Calculated properties

With DFT (PBEsol), we obtain for VSnPtS₆ in Cm a density of states within about 0.4 eV of the Fermi level of 0.434 states/eV per atom, a spin polarisation near the Fermi level of 70.26 % and a largest spin moment on one atom of 1.432 μB.

With DFT-LDA, we obtain for Nb₂MoSi₂ in P4/mbm a density of states within about 0.4 eV of the Fermi level of 0.647 states/eV per atom.

With hybrid DFT (HSE06), we obtain for WSi5C5N in P1 (close pair) a density of states within about 0.4 eV of the Fermi level of 0.317 states/eV per atom.

Calculations on MnFe2CoNi8 in P4/mmm with r2SCAN+rVV10 yield a density of states within about 0.4 eV of the Fermi level of 0.564 states/eV per atom, a spin polarisation near the Fermi level of -46.07 % and a largest spin moment on one atom of 3.541 μB.

With HSEsol, we obtain for Sr2AgGe2 in C2/m a density of states within about 0.4 eV of the Fermi level of 0.310 states/eV per atom.

With DFT (PBEsol), we obtain for Cu8In3Sn in P3m1 a density of states within about 0.4 eV of the Fermi level of 0.270 states/eV per atom.

Calculations on substitutional Bi on the Sn site (Bi_{Sn}) in Ba₄LaSn₃O₁₂ in Im3̄m (site fraction 1/6) with DFT (r2SCAN) yield a density of states within about 0.4 eV of the Fermi level of 0.550 states/eV per atom.

Calculations on a neutral Rb monovacancy (V_{Rb}) in Rb₂PdAgF₆ in I4/mmm (simulation box of 30 atoms) with v2-sregTM yield a density of states within about 0.4 eV of the Fermi level of 0.294 states/eV per atom.

With MS-PBEl, we obtain for Pd3Te4 in C2/m a density of states within about 0.4 eV of the Fermi level of 0.506 states/eV per atom.

Calculations on Ta₂NbB₆ in P3̄1m with r2SCAN+SOC yield a density of states within about 0.4 eV of the Fermi level of 0.310 states/eV per atom.

With DFT (PBEsol), we obtain for a neutral N vacancy (next to 3 Sc and 3 Ti) in Sc3Ti5N8 in R-3m (32-atom cell) a density of states within about 0.4 eV of the Fermi level of 0.355 states/eV per atom.

With hybrid DFT (HSE06), we obtain for substitutional Pb on the Sb site (Pb_{Sb}) in CoNi₂Sb in P4/mmm (site fraction 1/8) a density of states within about 0.4 eV of the Fermi level of 0.513 states/eV per atom.

With vdW-DF-cx, we obtain for substitutional S on the Br site (S_{Br}) in WOBr₂I₂ in C2/m (doped with 10% sulfur) a density of states within about 0.4 eV of the Fermi level of 0.384 states/eV per atom.

With DFT (r2SCAN), we obtain for a neutral In monovacancy (V_{In}) in InAlNSb in P3m1 (simulation box of 36 atoms) a density of states within about 0.4 eV of the Fermi level of 0.181 states/eV per atom.

Calculations on Ba₂Au₄In₃Sb in P4̄m2 with HSE12 yield a density of states within about 0.4 eV of the Fermi level of 0.425 states/eV per atom.

With optB88-vdW, we obtain for RuNi4 in I4/m a density of states within about 0.4 eV of the Fermi level of 1.611 states/eV per atom.

With DFT (PBEsol), we obtain for substitutional Mn on the Cr site (Mn_{Cr}) in WCr₄Al in F4̄3m (site fraction 1/16) a density of states within about 0.4 eV of the Fermi level of 0.760 states/eV per atom.

Calculations on Ba₂TiMoO₆ in I4/mmm with DFT (r2SCAN) yield a density of states within about 0.4 eV of the Fermi level of 0.351 states/eV per atom.

With DFT (PBEsol), we obtain for substitutional Si on the Sn site (Si_{Sn}) in ordered Sn₀.₁Ge₀.₉ in I4̄m2 (site fraction 1/5) a density of states within about 0.4 eV of the Fermi level of 0.052 states/eV per atom.

Calculations on substitutional Zn on the Al site (Zn_{Al}) (next to 6 Cu) in TiCu₇Al₅ in C2 (site fraction 1/10) with hybrid DFT (HSE06) yield a density of states within about 0.4 eV of the Fermi level of 0.282 states/eV per atom.

Calculations on Na substituting for Ni in L10 NiPt in P4/mmm (1 in 16) with DFT (r2SCAN) yield a density of states within about 0.4 eV of the Fermi level of 1.001 states/eV per atom, a spin polarisation near the Fermi level of -54.85 %, a net spin moment of the cell of 18.84 μB and a largest spin moment on one atom of 1.006 μB.

With r2SCAN-L, we obtain for substitutional Si on the Al site (Si_{Al}) (next to 3 C) in Al₈C₃N₄ in R3̄m (doped with 3.12% silicon) a density of states within about 0.4 eV of the Fermi level of 0.046 states/eV per atom.

With DFT (PBEsol), we obtain for substitutional Al on the Mg site (Al_{Mg}) in Mg₃Zr₄ in P6₃/m (site fraction 1/12) a density of states within about 0.4 eV of the Fermi level of 0.848 states/eV per atom.

Calculations on MgCo in Fd3̄m with hybrid DFT (HSE06) yield a density of states within about 0.4 eV of the Fermi level of 0.434 states/eV per atom, a spin polarisation near the Fermi level of -38.47 % and a largest spin moment on one atom of 2.289 μB.

With HSEsol, we obtain for La₂RuNi₃Si₄ in P4̄m2 a density of states within about 0.4 eV of the Fermi level of 0.337 states/eV per atom.

Calculations on substitutional I on the Te site (I_{Te}) (site 4 of 5) in HfSeTe in Cm (site fraction 1/10) with HSEsol yield a density of states within about 0.4 eV of the Fermi level of 0.216 states/eV per atom.

Calculations on a neutral Ge monovacancy (V_{Ge}) (next to 3 Si and 1 Sn) in ordered Sn₀.₂Ge₀.₆Si₀.₂ in Cm (simulation box of 30 atoms) with vdW-DF3-opt2 yield a density of states within about 0.4 eV of the Fermi level of 0.235 states/eV per atom.

With DFT-LDA, we obtain for substitutional Hf on the Sc site (Hf_{Sc}) (11-fold site) in Sc₆RuP₂ in P31m (site fraction 1/18) a density of states within about 0.4 eV of the Fermi level of 0.980 states/eV per atom.

With DFT (PBEsol), we obtain for substitutional Nb on the Ti site (Nb_{Ti}) in Sr₃Ti₂RuO₉ in Cmmm (site fraction 1/4) a density of states within about 0.4 eV of the Fermi level of 0.210 states/eV per atom, a net spin moment of the cell of 1.005 μB and a largest spin moment on one atom of 0.319 μB.

With DFT (PBEsol), we obtain for substitutional In on the Pd site (In_{Pd}) (site 4 of 4) in Pd₉CuBi₂ in P4/mmm (site fraction 1/18) a density of states within about 0.4 eV of the Fermi level of 0.433 states/eV per atom.

Calculations on Ga substituting for Hg in In4HgSeTe2 in P2/m (1 in 4) with optB86b-vdW yield a density of states within about 0.4 eV of the Fermi level of 0.374 states/eV per atom.

Calculations on FeNi₂InC in P4/mmm with HISS (remark: not the ground state) yield a density of states within about 0.4 eV of the Fermi level of 0.235 states/eV per atom, a spin polarisation near the Fermi level of 11.04 % and a largest spin moment on one atom of 2.685 μB.